First-principles data

Compound, Symmetry, Theory, Result
CsAcS2, P63/mmc, PBEsol, wavenumber of the lowest-lying optical phonon at the Brillouin zone centre (negative if imaginary) 29.02 cm^-1
Cu₂O₇P₂, "P2₁/c, no. 14", PBEsol, maximum atom-resolved spin moment 0.649 μ_B